First-principles data

compound; system; method; remark; N-N distance in the transition state (breaking bond) [Å]; magnitude of the transition state's imaginary frequency (rigid slab) [cm-1]; net Bader charge on the adsorbate in the transition state [e]; zero-point correction to the forward barrier [eV]
reaction N2H4* → 2 NH2* on Ru(10-15) precovered with 2.2 tmm per nm²; 1.35 nm² cell, tmm: trimethylenemethane; rev-vdW-DF2; "the layer has a lower arrangement that the search missed; counts from the reactant's rearranged layer; the search may have missed a lower arrangement of the layer"; 1.82; 509; -0.08; -0.10